Calculated properties

formula	symmetry	system	theory	result
Co<sub>3</sub>Pt<sub>4</sub>Ni intermetallic	No. 139	-	EV93	net magnetic moment 1.02 μB/atom
SrAg<sub>6</sub>Zn<sub>6</sub> intermetallic	No. 12	neutral Ag<sub>i</sub> defect, 26 atoms/cell	GAM	density of states within about 0.4 eV of the Fermi level 0.309 states/eV per atom